{"formula": "Hf₀.₅Zr₀.₅O₂ with the monoclinic P21/c structure and dual cation substitution by Y (9.38%) and V (9.38%)", "case": "stress-free, one quasi-random Hf13Zr13Y3V3O64 cell", "xc": "r2SCAN+rVV10", "mass per unit volume [g/cm³]": 7.349, "effective frequency of the polar phonons [cm^-1]": 319}
{"formula": "polar orthorhombic (Pca21) ZrO2 with Nd on 6.25% of the cation sites and compensating vacancies on 1.56% of the O sites", "case": "(111) film at -2% biaxial strain, one quasi-random Zr30Nd2O63 cell", "xc": "r2SCAN+rVV10", "mass per unit volume [g/cm³]": 6.175, "effective frequency of the polar phonons [cm^-1]": 294}
{"formula": "wurtzite GaN with 18.8% Ca on the cation sublattice compensated by V_N on 6.25% of N sites", "case": "stress-free, one quasi-random Ga39Ca9N45 cell", "xc": "r2SCAN+rVV10", "mass per unit volume [g/cm³]": 5.226, "effective polar-mode frequency perpendicular to the c-axis [cm^-1]": 484, "effective polar phonon frequency for E ∥ c [cm^-1]": 449}
{"formula": "nickel monosilicide (NiSi)", "sg": "Pnma, orthorhombic", "case": "zinc atoms randomly occupying silicon lattice sites, 6.2 per 100 lattice sites, or 12% of the Si sites", "xc": "PBEsol", "remark": "a cell changed shape, which a film might not allow", "mass per unit volume [g/cm³]": 6.39, "relative volume difference from the pristine crystal with the same number of sites (uncertain by 0.5 percentage points or more) [%]": 0.4}
{"formula": "solid Zn2(C17H32N3)2(Et)2 (C17H32N3 has SMILES CCN(CC)C(=NC1CCCCC1)[N-]C1CCCCC1)", "case": "molecular crystal, space group P-1", "xc": "rev-vdW-DF2", "volumetric mass density [g/cm³]": 1.252, "lowest zone-centre optical phonon wavenumber [cm^-1]": 28}
{"formula": "solid Bi(C5H9O)3 (C5H9O has SMILES CC(C)=CC[O-])", "case": "molecules joined by long bonds, space group P21/c, 4 formula units per primitive cell", "xc": "rev-vdW-DF2", "remark": "the crystal's bond lengths may be wrong, to judge by measurements", "volumetric mass density [g/cm³]": 1.791, "unique-axis lattice constant [Å]": 6.891}
{"formula": "solid C18H54AsN3Si6 (SMILES C[Si](C)(C)N([As](N([Si](C)(C)C)[Si](C)(C)C)N([Si](C)(C)C)[Si](C)(C)C)[Si](C)(C)C)", "case": "molecular crystal, space group P21/c, 4 formula units per primitive cell, an ordered model of a disordered crystal", "xc": "rev-vdW-DF2", "volumetric mass density [g/cm³]": 1.179, "unique-axis lattice constant [Å]": 20.749}
{"formula": "elemental rhodium (Rh)", "sg": "Fm3̄m, cubic", "case": "niobium atoms randomly occupying rhodium lattice sites, 5.8 per 100 lattice sites", "xc": "PBEsol", "mass per unit volume [g/cm³]": 12.4, "relative volume difference from the pristine crystal with the same number of sites (uncertain by 0.5 percentage points or more) [%]": 1.7}
{"formula": "HfO₂ with the monoclinic P21/c structure and dual cation substitution by Sr (3.12%) and Mo (3.12%)", "case": "stress-free, one quasi-random Hf30SrMoO64 cell", "xc": "r2SCAN+rVV10", "mass per unit volume [g/cm³]": 9.900, "effective frequency of the polar phonons [cm^-1]": 336}
{"formula": "cobalt disilicide (CoSi₂)", "sg": "Fm3̄m, cubic", "case": "antimony atoms randomly occupying silicon lattice sites, 12.1 per 100 lattice sites, or 18% of the Si sites", "xc": "PBEsol", "mass per unit volume [g/cm³]": 5.99, "relative volume difference from the pristine crystal with the same number of sites (uncertain by 0.5 percentage points or more) [%]": 10.1}
{"formula": "amorphous Ru24Ta36C40", "case": "melt-quenched", "xc": "PBEsol", "remark": "some light atoms bonded to each other; one sample is partly crystalline; a learned potential made the glass", "gravimetric density [g/cm³]": 13.0}
{"formula": "solid Ti2(dmap)2(OiPr)6", "case": "molecular crystal, space group P-1, 2 formula units per primitive cell, hypothetical packing copied from the Zr analogue, an ordered model of a disordered crystal", "xc": "rev-vdW-DF2", "volumetric mass density [g/cm³]": 1.227}
{"formula": "non-crystalline Ru₃₀W₄₅N₂₅", "case": "melt-quenched", "xc": "PBEsol", "remark": "a learned potential made the glass", "gravimetric density [g/cm³]": 14.9}
{"formula": "aluminium (Al)", "sg": "Fm3̄m, cubic", "case": "cobalt atoms randomly occupying aluminum lattice sites, 12.0 per 100 lattice sites, begun with parallel moments", "xc": "PBEsol", "mass per unit volume [g/cm³]": 3.43, "relative volume difference from the pristine crystal with the same number of sites (uncertain by 0.5 percentage points or more) [%]": -8.0}
{"formula": "GaN (wurtzite), Li content 16.7% and Ta content 16.7% of cation sites", "case": "stress-free, one quasi-random Ga32Li8Ta8N48 cell", "xc": "r2SCAN+rVV10", "mass per unit volume [g/cm³]": 6.484, "effective polar-mode frequency perpendicular to the c-axis [cm^-1]": 485, "effective polar phonon frequency for E ∥ c [cm^-1]": 402}
{"formula": "ZrO₂ with the monoclinic P21/c structure and dual cation substitution by Ge (6.25%) and Sn (6.25%)", "case": "stress-free, one quasi-random Zr28Ge2Sn2O64 cell", "xc": "r2SCAN+rVV10", "mass per unit volume [g/cm³]": 5.886, "effective frequency of the polar phonons [cm^-1]": 341}
{"formula": "solid Fe2(acac)3(hfac)2", "case": "molecular crystal, space group P-1, 2 formula units per primitive cell, an ordered model of a disordered crystal", "xc": "rev-vdW-DF2", "volumetric mass density [g/cm³]": 1.710}
{"formula": "solid Co(C12H28NSi2)2 (C12H28NSi2 has SMILES CC(C)(C)C(=C[Si](C)(C)C)[N-][Si](C)(C)C)", "case": "molecular crystal, space group C2/c, 2 formula units per primitive cell", "xc": "rev-vdW-DF2", "volumetric mass density [g/cm³]": 1.154, "unique-axis lattice constant [Å]": 11.558}
{"formula": "Li-doped polar orthorhombic Hf₀.₅Zr₀.₅O₂ (Pca2₁) with Li on 6.25% of cation sites and charge-compensating vacancies on 4.69% of O sites", "case": "stress-free, one quasi-random Hf15Zr15Li2O61 cell", "xc": "r2SCAN+rVV10", "remark": "the polar phase is strongly distorted", "mass per unit volume [g/cm³]": 7.812, "effective frequency of the polar phonons [cm^-1]": 239}
{"formula": "Y(C₁₇H₂₉)(C₈H₈)(cr)", "case": "molecular crystal, space group P21/c, 4 formula units per primitive cell", "xc": "rev-vdW-DF2", "volumetric mass density [g/cm³]": 1.309, "unique-axis lattice constant [Å]": 21.494}
{"formula": "solid Ga2(C7H16NO)2(tBu)4 (C7H16NO has SMILES CC(C)(C)NCCC[O-])", "case": "molecular crystal, space group C2/c, 4 formula units per primitive cell, an ordered model of a disordered crystal", "xc": "rev-vdW-DF2", "volumetric mass density [g/cm³]": 1.208, "unique-axis lattice constant [Å]": 11.119}
{"formula": "solid Mg(C5Me5)(C2H12B2N)(thf) (C2H12B2N has SMILES [BH3-][N+]([BH3-])(C)C)", "case": "molecular crystal, space group P21/c, 4 formula units per primitive cell", "xc": "rev-vdW-DF2", "volumetric mass density [g/cm³]": 1.080, "unique-axis lattice constant [Å]": 14.960, "lowest zone-centre optical phonon wavenumber [cm^-1]": 25}
{"formula": "tetragonal (P42/nmc) Hf0.5Zr0.5O2 with Sc on 6.25% of the cation sites and H on 3.12% of the anion sites", "case": "stress-free, one quasi-random Hf15Zr15Sc2O62H2 cell", "xc": "r2SCAN+rVV10", "mass per unit volume [g/cm³]": 8.040, "effective frequency of the polar phonons [cm^-1]": 191}
{"formula": "non-crystalline Ru₃₅W₆₅", "case": "melt-quenched", "xc": "PBEsol", "remark": "one sample is partly crystalline; a learned potential made the glass", "gravimetric density [g/cm³]": 17.0}